Simulation summary

formula & space group & system & theory & remark & magnetic moment per atom [μ_B/atom] \\
\hline
MnKCl$_{3}$ (100) & P4/mbm & film thickness 10.3 Å & TPSS & not the ground state & 1.00 \\
Pd$_{3}$Fe (11$\bar{2}$0) & R$\bar{3}$m & film thickness 6.8 Å & HSE06 & doubtful: the cells may be in different spin or electronic states, so their differences needn't come from the stated change & 1.02 \\